[r2SCAN+U fit to orders, mean field] NaFeO2 (space group I-42d), transition: Néel: mean-field Néel temperature by the fit to orders = 1145 K